DFT results

Cu₂TiTe₃ (#12), Ti vacancy defect (v_Ti); HSE06; transition level above valence band (0/-1) 0.01 eV; transition level below conduction band (0/-1) 0.38 eV; transition level above valence band (-1/-2) 0.05 eV; transition level below conduction band (-1/-2) 0.34 eV
beta-Si3N4 (P63/m), C on N's site next to P on Si's site; PBE0 (remark: some electrons of C_N–P_Si(-4) may be the host's own; C_N–P_Si(-4) may not be converged); transition level above valence band (-2/-4) 5.95 eV
CuHg₂BS₄ (#82), La incorporated on the Hg sublattice (La_Hg), 2c lattice site at (0, 0.5, 0.25) in reduced coordinates; DD-RSH-CAM; transition level above valence band (+1/0) 1.50 eV; transition level below conduction band (+1/0) 0.00 eV
CaAl₂SiO₆ (#9), Si vacancy defect (v_Si); HSE06 (remark: further charges may be stable); transition level above valence band (-3/-4) 3.87 eV; transition level below conduction band (-3/-4) 2.77 eV
RuP₃ (#2), N incorporated on the P sublattice (N_P), 2i Wyckoff site with reduced coordinates (0.16, 0.78, 0.34); r²SCAN with HSE06 band edges; transition level above valence band (0/-1) 1.41 eV; transition level below conduction band (0/-1) 0.51 eV
4H-carborundum, H–B complex (Hᵢ–B_C); r²SCAN (remark: at or just beyond a band edge in HSE06); transition level above valence band (+1/0) -0.19 eV
Y2S3 (Pnma), interstitial Li; r²SCAN with HSE06 band edges; transition level above valence band (+1/0) 1.43 eV; transition level below conduction band (+1/0) 0.02 eV
h-BN (P63/mmc), interstitial Si; HSE06; transition level above valence band (-1/-2) 4.74 eV; transition level below conduction band (-1/-2) 0.78 eV